Calculated properties

crystal  space group  functional  remark  incompressibility [GPa]
ZrSn2Se6  P-31m  rVV10  doubtful: it relaxed to a cell whose proportions differ from the given one's by over 8%  34